With DFT-LDA, we obtain for Li3TaNb2O9 [Cmmm] an electron effective mass m* of 0.39 m_0.